Computed values

At the EAM (force field) level, Fe5Co3 (Im-3m) (+0.8% biaxial strain in the (001) plane) shows a total energy per atom referenced to zero strain of 0.696 meV atom⁻¹ and a half-trace of the in-plane stress tensor (compression negative) of 1.227 GPa. At the r2SCAN+D3(BJ) level, Mo4Se3Te5 (Pm) (P = 8 GPa) shows a longest Se–neighbour distance in the first coordination sphere of 2.613 Å and a volume change of -11.60 %.